When cubic PbS(100) with a cubic ZnTe(110) overlayer, coincidence cell 2 is calculated with r2SCAN+rVV10, the work of separation is 0.392 J/m², the shortest distance across is 2.39 Å and the interface dipole is 1.09 eV.
When a Ru<sub>3</sub>Pt/HfSiO<sub>4</sub> stack is calculated with r2SCAN (remark: a learned potential made the glass), the work function of the parted electrode is 4.70 eV and the unrelaxed work of separation is 1.11 J/m².
We ran r2SCAN+rVV10 on cubic Si(110) with a monoclinic Ga<sub>2</sub>Se<sub>3</sub>(010) overlayer and found that its work of separation is 1.77 J/m², its shortest distance across is 2.38 Å and its interface dipole is -0.781 eV.
We ran r2SCAN+rVV10 on monoclinic As<sub>2</sub>S<sub>3</sub>(010) with a trigonal SnSe<sub>2</sub>(0001) overlayer and found that its work of separation is 0.238 J/m², its shortest distance across is 3.31 Å and its interface dipole is -0.0108 eV.
When rhombohedral CuAlO<sub>2</sub>(01-12) with a cubic KMgF<sub>3</sub>(110) overlayer is calculated with r2SCAN+rVV10, the work of separation is 0.683 J/m², the shortest distance across is 1.80 Å and the interface dipole is -0.954 eV.
We ran r2SCAN+rVV10 on trigonal Pd<sub>3</sub>P<sub>2</sub>S<sub>8</sub>(0001) with a cubic PbF<sub>2</sub>(111) overlayer and found that its work of separation is 0.111 J/m², its shortest distance across is 3.20 Å and its interface dipole is 0.176 eV.
We ran r2SCAN+rVV10 with HSE06 band edges on MgCu2-type YPt<sub>2</sub>(100) on a cubic BeS(100) substrate (remark: this method failed a lab check: a barrier's change between two metals on one substrate) and found that its electron barrier is 1.25 eV and its hole barrier is 2.83 eV.
We ran r2SCAN with hybrid band edges on Sc<sub>0.7</sub>Y<sub>0.3</sub>O<sub>0.91</sub>N<sub>0.39</sub>/4H-SiC (remark: a learned potential made the glass) and found that its hole barrier is 0.716 eV.